Simulation summary

F-for-O substitution in amorphous In-Ga oxide with 1 In to every 1 Ga, oxygen position formerly bound to one gallium (1.83 Å) and two indium atoms (2.11, 2.16 Å) / HSE06 (relaxed in HSE06) (remark: a learned potential made the glass; not checked against measurements; one site in one model) / ΔE_rxn of O vacancy filling (½F₂ reference, charge 0 → +1, E_F = E_C, negative when favored) -4.41 eV / ΔE_rxn of O vacancy filling (½F₂ reference, charge +2 → +1, E_F = E_C, negative when favored) -5.28 eV
amorphous InGaZnO₄ with one O atom replaced by N, first coordination shell of the O site before defect formation: Ga 1.90 Å, Zn 2.13 Å, In 2.18 Å, In 2.25 Å / DFT (r2SCAN) (remark: a learned potential made the glass; not checked against measurements, and a related check on crystals missed; one site in one model) / ΔE_rxn of O vacancy filling (½N₂ reference, charge 0 → -1, E_F = E_C, negative when favored) 0.10 eV / ΔE_rxn of O vacancy filling (½N₂ reference, charge +2 → -1, E_F = E_C, negative when favored) 0.40 eV
N on O's site in amorphous Ga-Zn oxide (Ga:Zn = 1:5), at an O site originally bonded to Zn at 1.90 Å, Zn at 1.95 Å, Zn at 1.99 Å, Zn at 2.06 Å / DD-PBE0 (remark: a learned potential made the glass; not checked against measurements, and a related check on crystals missed; one site in one model) / ΔE_rxn of O vacancy filling (½N₂ reference, charge 0 → -1, E_F = E_C, negative when favored) -0.64 eV / ΔE_rxn of O vacancy filling (½N₂ reference, charge +2 → -1, E_F = E_C, negative when favored) -2.18 eV
a-InGaZnO (In:Ga:Zn = 2:3:1) with one O atom replaced by F, nearest neighbors of the original O atom: Ga (1.91 Å), Zn (1.95 Å), Zn (1.98 Å), In (2.20 Å) / DFT (r2SCAN) (remark: a learned potential made the glass; not checked against measurements; one site in one model; a lower form of another sort isn't counted) / ΔE_rxn of O vacancy filling (½F₂ reference, charge 0 → +1, E_F = E_C, negative when favored) -3.92 eV / ΔE_rxn of O vacancy filling (½F₂ reference, charge +2 → +1, E_F = E_C, negative when favored) -4.33 eV
Cl on O's site in amorphous In-Ga-Zn oxide (In:Ga:Zn = 1:3:6), at an O site originally bonded to Ga at 1.82 Å, Zn at 1.87 Å, Zn at 1.94 Å / hybrid DFT (HSE06) (remark: a learned potential made the glass; not checked against measurements; one site in one model) / ΔE_rxn of O vacancy filling (½Cl₂ reference, charge 0 → +1, E_F = E_C, negative when favored) -0.84 eV / ΔE_rxn of O vacancy filling (½Cl₂ reference, charge +2 → +1, E_F = E_C, negative when favored) -1.99 eV
Cl on O's site in amorphous In-Zn oxide (In:Zn = 2:1), at an O site originally bonded to Zn at 1.87 Å, In at 2.04 Å, Zn at 2.05 Å / DFT (r2SCAN) (remark: a learned potential made the glass; not checked against measurements; one site in one model) / ΔE_rxn of O vacancy filling (½Cl₂ reference, charge 0 → +1, E_F = E_C, negative when favored) -2.31 eV / ΔE_rxn of O vacancy filling (½Cl₂ reference, charge +2 → +1, E_F = E_C, negative when favored) -2.68 eV
N-for-O substitution in amorphous In-Ga oxide with 1 In to every 2 Ga, at an O site originally bonded to Ga at 1.79 Å, Ga at 1.83 Å / HISS (remark: a learned potential made the glass; not checked against measurements, and a related check on crystals missed; one site in one model) / ΔE_rxn of O vacancy filling (½N₂ reference, charge 0 → -1, E_F = E_C, negative when favored) 0.15 eV / ΔE_rxn of O vacancy filling (½N₂ reference, charge +2 → -1, E_F = E_C, negative when favored) -3.13 eV
a-InGaZnO (In:Ga:Zn = 3:2:1) with one O atom replaced by F, O site, originally CN = 4 with r(Ga–O) = 1.98, 2.11 Å and r(In–O) = 2.12, 2.19 Å / HISS (remark: a learned potential made the glass; not checked against measurements; one site in one model) / ΔE_rxn of O vacancy filling (½F₂ reference, charge 0 → +1, E_F = E_C, negative when favored) -4.36 eV / ΔE_rxn of O vacancy filling (½F₂ reference, charge +2 → +1, E_F = E_C, negative when favored) -4.98 eV
amorphous Ga₂O₃ with one O atom replaced by Cl, on the site of a host O formerly bound to Ga (1.86 Å), Ga (1.94 Å), Ga (2.05 Å) and Ga (2.08 Å) / DFT (r2SCAN) (remark: a learned potential made the glass; not checked against measurements; one site in one model; includes a lasting rearrangement of the glass; a lower form of another sort isn't counted) / ΔE_rxn of O vacancy filling (½Cl₂ reference, charge 0 → +1, E_F = E_C, negative when favored) -1.00 eV / ΔE_rxn of O vacancy filling (½Cl₂ reference, charge +2 → +1, E_F = E_C, negative when favored) -1.81 eV
Cl-for-O substitution in amorphous Ga-Zn oxide with 1 Ga to every 1 Zn, site: O, original bonds: O–Ga 1.83 Å, O–Ga 1.84 Å, O–Zn 1.98 Å / DFT (r2SCAN) (remark: a learned potential made the glass; not checked against measurements; one site in one model) / ΔE_rxn of O vacancy filling (½Cl₂ reference, charge 0 → +1, E_F = E_C, negative when favored) -1.79 eV / ΔE_rxn of O vacancy filling (½Cl₂ reference, charge +2 → +1, E_F = E_C, negative when favored) -3.13 eV
F on O's site in amorphous In-Ga-Zn oxide (In:Ga:Zn = 1:3:2), at an O site originally bonded to Ga at 1.85 Å, In at 2.09 Å, In at 2.09 Å / DFT (r2SCAN) (remark: a learned potential made the glass; not checked against measurements; one site in one model) / ΔE_rxn of O vacancy filling (½F₂ reference, charge 0 → +1, E_F = E_C, negative when favored) -4.37 eV / ΔE_rxn of O vacancy filling (½F₂ reference, charge +2 → +1, E_F = E_C, negative when favored) -4.12 eV
N on O's site in amorphous In2O3, at an O site originally bonded to In at 2.02 Å, In at 2.10 Å, In at 2.16 Å / HISS (remark: a learned potential made the glass; not checked against measurements, and a related check on crystals missed; one site in one model) / ΔE_rxn of O vacancy filling (½N₂ reference, charge 0 → -1, E_F = E_C, negative when favored) 0.98 eV / ΔE_rxn of O vacancy filling (½N₂ reference, charge +2 → -1, E_F = E_C, negative when favored) 1.60 eV
F-for-O substitution in amorphous In-Zn oxide with 1 In to every 5 Zn, on the site of a host O formerly bound to Zn (1.96 Å), Zn (1.99 Å), Zn (2.01 Å) and Zn (2.09 Å) / hybrid DFT (HSE06) (remark: a learned potential made the glass; not checked against measurements; one site in one model) / ΔE_rxn of O vacancy filling (½F₂ reference, charge 0 → +1, E_F = E_C, negative when favored) -4.43 eV / ΔE_rxn of O vacancy filling (½F₂ reference, charge +2 → +1, E_F = E_C, negative when favored) -3.84 eV